Simulation summary

Mo2Ir5Pt in Amm2, neutral v_Ir center (site 2 of 3), cell size N_atoms = 32 / r²SCAN / density of electronic states g(E) within roughly 0.4 eV on either side of the Fermi level: 0.707 states/eV per atom
InB5P3As3 in Cm, Te_As center (next to 3 B and 1 In), site fraction 1/9 / GGA-PBEsol / density of electronic states g(E) within roughly 0.4 eV on either side of the Fermi level: 0.173 states/eV per atom
ScGeSb3Te7 in P3m1, neutral v_Te center (site 7 of 7), cell size N_atoms = 36 / SCAN0 (remark: doubtful) / calculated width of the largest electronic gap close to EF: 0.383 eV / calculated energy gap between occupied and unoccupied states: 0.000 eV / net magnetic moment of the simulation cell (spin only): 0.500 μB / maximum spin magnetic moment on a single atom: 0.084 μB
Sc2Ti2Sn2O in I4/mmm, Cl_O center, site fraction 1/5 / r2SCAN+rVV10+SOC / density of electronic states g(E) within roughly 0.4 eV on either side of the Fermi level: 0.795 states/eV per atom